The (100) surface of GeSiN2O in P21 (19.2 Å film) was studied in r²SCAN+rVV10 (remark: doubtful: it includes the strain energy of another functional's geometry), where its surface energy per unit area equals 1.94 J m⁻².
the (010) ordered In$_{0.5}$Al$_{0.5}$P$_{0.25}$As$_{0.75}$ surface in No. 8 (film 4.1 angstroms in thickness) was studied in PBEsol, where its surface energy per unit area equals 0.58 J m⁻².
Within PBE, a (0001) slab of K$_3$P (potassium phosphide) in No. 194 (film 10.1 angstroms in thickness) is found to have a surface energy per unit area of 0.21 J m⁻².
the (11$\bar{2}$0) Al$_3$As$_2$Sb surface in No. 156 (film 6.2 angstroms in thickness) was studied in PET-OMat-S (machine-learned potential), where its surface energy per unit area equals 0.62 J m⁻².
the (110) RuIr surface in No. 123 (film 3.8 angstroms in thickness) was studied in LDA (remark: doubtful: it includes the strain energy of another functional's geometry), where its surface energy per unit area equals 3.81 J m⁻².
the (11$\bar{2}$0) ordered Cd$_{0.5}$Zn$_{0.5}$S surface in No. 156 (film 3.9 angstroms in thickness) was studied in PBE+D3 (remark: doubtful: it includes the strain energy of another functional's geometry), where its surface energy per unit area equals 0.57 J m⁻².
The (010) surface of La2YLuO6 in Cm (7.6 Å film) was studied in PBE, where its surface energy per unit area equals 0.95 J m⁻².
The (11-20) surface of HfZr in P-6m2 (6.3 Å film) was studied in PBE (remark: doubtful: it includes the strain energy of another functional's geometry), where its surface energy per unit area equals 1.75 J m⁻².